{"compound": "N₃Nb₂Ta", "space_group": "Cm", "method": "DFT (PBE)", "remark": "doubtful: it includes the strain energy of another functional's geometry", "formation energy [eV per atom]": -1.16}